DFT results

Formula & Symmetry & System & Functional & Result & observed \\
\hline
MnCoCa2Si2O10 & No. 2 & - & HSE06 & theoretical band gap 1.84 eV & - \\
CaTa2O6 (calcium metatantalate) & No. 62 & - & HSE06 & theoretical smallest direct gap 5.11 eV; theoretical band gap in the presence of spin-orbit coupling 5.09 eV; mass density 7.38 g/cm³; ΔE vs. competing phases -25 meV per atom & CaTa2O6 (phase not stated): band gap 4.0 eV \\
Ag2LiSbS4 & No. 31 & start: r²SCAN & G0W0@r²SCAN & smallest direct energy gap from single-shot GW with r²SCAN orbitals and eigenvalues 1.83 eV; minimum direct gap minus fundamental gap from G0W0 on top of r2SCAN 0.00 eV & - \\
Ca2SiO4 (C2S) & No. 148 & - & r2SCAN & net spin moment 0.00 μ_B/atom & - \\
Pb2OIF & No. 67 & - & vdW-DF3-opt2 & net spin moment 0.00 μ_B/atom & - \\
GeSi3C4 & No. 31 & - & r²SCAN+rVV10 & mass density 3.98 g/cm³; ΔE vs. competing phases 89 meV per atom; cohesive energy Ec 6.32 eV/atom & - \\
Sc2SiS & No. 194 & - & PBEsol & volume per atom 18.6 Å^3/atom & - \\
MgLaGe & No. 63 & - & r2SCAN & ΔHf -0.41 eV/atom & - \\
MgCu2SiSe3S & No. 8 & - & r2SCAN & G-modulus 28 GPa; modulus of elasticity in tension 73 GPa & - \\
Sn6AgCu5Li11Na & No. 156 & - & a learned potential, on slabs that it relaxed and DFT didn't & ⟨γ⟩_Wulff (MLIP-relaxed slabs, not DFT-relaxed) 0.67 J/m2; relative area of the predominant {hkl} family on the equilibrium crystal shape (ECS), from MLIP-optimized slabs without DFT reoptimization 49 %; flatness of the Wulff polyhedron based on surface slabs relaxed only with a machine-learned force field 1.56; elongation of the equilibrium crystal shape from slabs relaxed with a machine-learned potential rather than DFT 1; Wulff shape sphericity (MLIP-relaxed slabs, no DFT relaxation) 0.84 & - \\
Zr6CN & P-31c & (2-1-12) surface & r2SCAN & work function 3.68 eV & - \\
Al2AgTa3C & No. 227 & - & r2SCAN & net spin moment 0.00 μ_B/atom & - \\
Zr3Sc4CsN8 (0001) & No. 187 & - & r²SCAN+rVV10 & surface formation energy 0.30 J/m2 & - \\
Sc3Cu5 & P4/mmm & - & PBEsol & bulk modulus 110 GPa & - \\
Sc2CSe & Fd-3m & - & r2SCAN & volume per atom 16.3 Å^3/atom & - \\
AlTa2TiB4 & No. 194 & - & r2SCAN & mass density 9.03 g/cm³; cohesive energy Ec 6.87 eV/atom; DOS at EF 0.368 per eV per atom & - \\